Simulation summary

TaNb2Si3C6 in P3m1 was studied in PET-MAD-S 1.6 (machine-learned potential), where its bulk elastic modulus equals 207 GPa. NbMo in Pm-3m was studied in PET-OMat-S (machine-learned potential), where its bulk elastic modulus equals 211 GPa. Within PET-OMat-S+D3(BJ) (machine-learned potential), TiSiC2 in P6_3mc is found to have a bulk elastic modulus of 185 GPa. Within DFT (r2SCAN), GaB2N2P in P3m1 is found to have a bulk elastic modulus of 213 GPa. Within SevenNet-0 (machine-learned potential), Fe4B3 in C2/c is found to have a bulk elastic modulus of 257 GPa. Sr2RuTaO6 in P4/mmm was studied in MACE-MPA-0 (machine-learned potential), where its bulk elastic modulus equals 159 GPa. Within SevenNet-l3i5 (machine-learned potential), ZnSnO3 in Cm is found to have a bulk elastic modulus of 92 GPa. Within Stillinger-Weber (force field), wurtzite GaN is found to have a bulk elastic modulus of 206 GPa. Experiment gives it a bulk modulus of 195 GPa (wurtzite).